Compound  Space group  Case  Functional  Density of states within about 0.4 eV of the Fermi level [states/eV per atom]
tetragonal Ni2Co3Si10  I4/mmm  substitutional zinc impurity at the silicon site (Zn_Si) (site 1 of 3), 5% Zn doping  DFT-PBEsol  0.279
VGa3  I4/mmm  Al substituting for Ga (site 2 of 2), 1 in 27  r2SCAN+rVV10  0.231